First-principles data

With rev-vdW-DF2, we obtain for CHCHCCHCHCHC adsorbed on Rh(111) (remark: this method missed its lab check) a formation energy relative to CH4(g) and H2(g) of 6.17 eV.
Calculations on interstitial F in amorphous InGaZnO4 (at a site where it rests at charge -1 as a fluoride ion, with F bonded to Zn at 2.07 Å, Zn at 2.10 Å, Zn at 2.11 Å, Fermi level at the conduction band minimum, against ½F2) with r2SCAN meta-GGA (remark: a learned potential made the glass; not checked against measurements; one site in one model; includes a lasting rearrangement of the glass) yield a formation energy in charge state -1 of -3.08 eV.
Calculations on interstitial-type H defect near the boundary of non-crystalline HfO2 on non-crystalline InGa3Zn2O8 (depth of 0.9 Å in amorphous InGa3Zn2O8 from interface 2, 1 O neighbor(s) in charge state +1, 1 Hf and 2 Zn neighbor(s) in charge state -1, E_F = E_VBM of a-InGa3Zn2O8, referenced to molecular H2) with r2SCAN meta-GGA (remark: one site in one model; not checked against measurements) yield a defect formation energy in charge state +1 of -2.07 eV and a defect formation energy in charge state -1 of 3.10 eV.
Calculations on cyclo[CH(SiH)CHCHCHCH] adsorbed on Ni/Si-terminated NiSi(010) (axes b < a < c) with r²SCAN+rVV10//rev-vdW-DF2 (remark: the same calculation in rev-vdW-DF2 missed its lab check) yield an E_f [SiH4(g)/CH4(g)/H2(g) reference] of 3.94 eV.
Calculations on Al(CH3CH(CH2)CH3)(Me-amd) adsorbed on Al-terminated θ-CuAl2(001) (Me-amd: N,N'-dimethylacetamidinate) with RPBE//rev-vdW-DF2 (remark: the same calculation in rev-vdW-DF2 missed its lab check) yield a formation energy referenced to solid Al and gas-phase CH4, NH3 and H2 of 7.68 eV.
Calculations on substitutional F at the O site in a-InGaZnO with In:Ga:Zn = 2:1:1 (on O site, pre-defect bond distances to Ga/In/In = 1.87/2.05/2.14 Å, E_C − E_F = 0, w.r.t. ½F2 and ½O2) with r2SCAN meta-GGA (remark: a learned potential made the glass; not checked against measurements; one site in one model; includes a lasting rearrangement of the glass) yield a formation energy in charge state -1 of 0.55 eV.
Calculations on cyclo-C(CH3)CH2CH2CHCH_ads at the Ru(0001) surface with optB88-vdW//rev-vdW-DF2 (remark: the same calculation in rev-vdW-DF2 missed its lab check) yield a formation energy relative to CH4(g) and H2(g) of 4.03 eV.
Calculations on SiBr2Cl on Si-terminated TiSi(210) (b < c < a setting) with optB88-vdW//rev-vdW-DF2 (remark: the same calculation in rev-vdW-DF2 missed its lab check; some starts fell apart, so it may be short-lived) yield a ΔE_f [HCl(g)/SiH4(g)/HBr(g)/H2(g) reference] of -4.29 eV.
Calculations on SiHI adsorbed on Si-terminated PtSi(011) (axes b < a < c) with optB88-vdW//rev-vdW-DF2 (remark: the same calculation in rev-vdW-DF2 missed its lab check) yield an E_f [SiH4(g)/HI(g)/H2(g) reference] of -1.46 eV.
With r2SCAN meta-GGA, we obtain for an N vacancy near the interface of Si3N4 on Si(001) (0.1 Å into the Si from interface 1, at a site bonded to 3 Si, Fermi level at the VBM of Si, against N2 molecules) (remark: one site in one model; not checked against measurements) a defect formation energy in charge state +1 of 3.57 eV, a defect formation energy in charge state 0 of 3.67 eV and a defect formation energy in charge state -1 of 4.22 eV.
With r²SCAN+rVV10//rev-vdW-DF2, we obtain for Ti(HN(CH3)2)(N(CH3)2)CpN adsorbed on N/Ti-terminated TiN(100) (remark: the same calculation in rev-vdW-DF2 missed its lab check; some starts fell apart, so it may be short-lived) a formation energy referenced to solid Ti and gas-phase CH4, NH3 and H2 of 7.23 eV.
With RPBE//rev-vdW-DF2, we obtain for Al/Rh-terminated RhAl(110) with adsorbed Rh(PF3) (remark: the same calculation in rev-vdW-DF2 missed its lab check) a formation energy referenced to solid Rh and gas-phase HF, PH3 and H2 of -1.52 eV.
Calculations on SiH2 adsorbed on the (010) surface of ScSi with mixed Sc/Si termination (lattice parameters c < a < b) with rev-vdW-DF2 (remark: this method missed its lab check; the program warned about an electronic state) yield a formation energy relative to SiH4(g) and H2(g) of -0.76 eV.
With DD-PBE0, we obtain for interstitial O in amorphous In-Ga-Zn oxide (In:Ga:Zn = 1:2:1) (at a site where it rests at charge 0 as a peroxide ion, with O bonded to Ga at 1.87 Å, Zn at 2.22 Å, and O bonded to Zn at 1.96 Å, In at 2.15 Å, Fermi level at the conduction band minimum, against ½O2) (remark: a learned potential made the glass; not checked against measurements, and a related check on crystals missed; one site in one model) a formation energy in charge state 0 of 1.19 eV and a formation energy in charge state -2 of -1.75 eV.
Calculations on Ni(CO) adsorbed on Ni(111) with optB88-vdW//rev-vdW-DF2 (remark: the same calculation in rev-vdW-DF2 missed its lab check) yield a formation energy referenced to solid Ni and gas-phase CH4, H2O and H2 of 1.87 eV.
Calculations on Al/Sc-terminated Al3Sc(111) with adsorbed CH2CHCHC with optB88-vdW//rev-vdW-DF2 (remark: the same calculation in rev-vdW-DF2 missed its lab check) yield a formation energy relative to CH4(g) and H2(g) of 4.06 eV.
Calculations on Cl_i in a-In-Ga-O (In:Ga = 1:5) (site where it sits as a chloride ion in charge state -1, Cl bonded to two Ga atoms at 2.27 and 2.60 Å, E_F at the CBM, relative to ½Cl2) with r2SCAN meta-GGA (remark: a learned potential made the glass; not checked against measurements; one site in one model) yield a formation energy in charge state -1 of -0.27 eV.
With rev-vdW-DF2, we obtain for MoO(OH) adsorbed on Mo(111) (remark: this method missed its lab check) a formation energy E_f with respect to solid molybdenum and gaseous H2O and H2 of -2.96 eV.
With RPBE//rev-vdW-DF2, we obtain for SiICH3 adsorbed on Si-terminated NbSi2(10-12) (remark: the same calculation in rev-vdW-DF2 missed its lab check; some starts fell apart, so it may be short-lived) a ΔE_f [CH4(g)/SiH4(g)/HI(g)/H2(g) reference] of -0.37 eV.
With rev-vdW-DF2, we obtain for TaF2 surface species on a TaSi2(10-12) slab with silicon termination (remark: this method missed its lab check) a formation energy E_f with respect to solid tantalum and gaseous HF and H2 of -2.71 eV.
Calculations on PH adsorbed on Si-terminated Mo5Si3(110) with RPBE//rev-vdW-DF2 (remark: the same calculation in rev-vdW-DF2 missed its lab check; some starts fell apart, so it may be short-lived) yield a formation energy relative to PH3(g) and H2(g) of -0.73 eV.
With HISS, we obtain for O interstitial in 2:3:1 (In:Ga:Zn) amorphous In-Ga-Zn oxide (at a site where it rests at charge 0 as a peroxide ion, with O bonded to Ga at 2.11 Å, In at 2.20 Å, In at 2.54 Å, and O bonded to Ga at 2.16 Å, In at 2.17 Å, In at 2.48 Å, Fermi level at the conduction band minimum, against ½O2) (remark: a learned potential made the glass; not checked against measurements, and a related check on crystals missed; one site in one model) a formation energy in charge state 0 of 0.96 eV.
With HSE06 hybrid DFT, we obtain for (O2)_i in a-InZnO (In:Zn = 1:2) (site: beside a void, form at q = 0: triplet O2, metal bonds: none on either O, E_C − E_F = 0 eV, reference: O2(g)) (remark: a learned potential made the glass; not checked against measurements, and a related check on crystals missed; without dispersion; one site in one model) a formation energy in charge state 0 of 1.26 eV, a formation energy in charge state -1 of 0.73 eV and a formation energy in charge state -2 of 0.01 eV.
With RPBE on r²SCAN geometries, we obtain for a neutral Al vacancy in TiAl3 intermetallic [I4/mmm, No. 139] (remark: not checked against measurements) an E_form vs. elemental bulk Al of 2.28 eV.